Sn4Pt(001) slab (#68), 6.4 Å thick film by r²SCAN (remark: doubtful: it includes the strain energy of another functional's geometry) → surface energy σ 0.65 J m-2
In2S3 (R-3c), (0001) surface, 11.6 Å film by WC (remark: doubtful: it includes the strain energy of another functional's geometry) → surface energy σ 0.16 J m-2
w-BN(10-10) slab (#186), 11.0 Å thick film by GGA-PBEsol → surface energy σ 2.28 J m-2
TiRuSi (Pnma), (001) surface, 10.9 Å film by PET-OMAD-S (machine-learned potential) → surface energy σ 2.40 J m-2
TiTaC2(110) slab (#123), 4.4 Å thick film by GGA-PBE → surface energy σ 1.77 J m-2
Ta2O5(010) slab (#65), 19.3 Å thick film by GGA-PBEsol (remark: doubtful: it includes the strain energy of another functional's geometry) → surface energy σ 0.71 J m-2
Mo2NbTi(010) slab (#44), 4.5 Å thick film by r²SCAN → surface energy σ 2.55 J m-2
TaTiHfN3(11-20) slab (#156), 4.6 Å thick film by r²SCAN (remark: doubtful: it includes the strain energy of another functional's geometry) → surface energy σ 2.70 J m-2
Zn3S2Se(100) slab (#44), 7.6 Å thick film by SevenNet-0 (machine-learned potential) → surface energy σ 0.40 J m-2
HfZrO4(100) slab (#119), 4.0 Å thick film by GGA-PBE → surface energy σ 0.79 J m-2
Au3In (Pmmn), (100) surface, 4.7 Å film by PET-OMat-S (machine-learned potential) → surface energy σ 0.53 J m-2
FeB-type ZrSi(010) slab, 7.6 Å thick film by GGA-PBEsol (remark: doubtful: it includes the strain energy of another functional's geometry) → surface energy σ 2.03 J m-2